DFT results

Sc6TeSSe (space group Cm); r²SCAN; density 4.378 g/cm^3; ⟨d_NN⟩ 2.712 Å; a 11.47 Å; unit cell dimension b 3.717 Å; unit cell dimension c 9.055 Å; lattice parameter β (conventional cell) 92.92 °